First-principles data

Compound  Method  Remark  Mo-P distance in the transition state (breaking bond) [Å]  Magnitude of the transition state's imaginary frequency (rigid slab) [cm-1]  Net Bader charge on the adsorbate in the transition state [e]  Zero-point correction to the forward barrier [eV]
the reaction MoP(PF3)* → MoP* + PF3* on Mo/N-terminated β-Mo2N(001)  rev-vdW-DF2  an earlier saddle may be higher; further bonds break past the saddle  3.31  36  -1.06  -0.02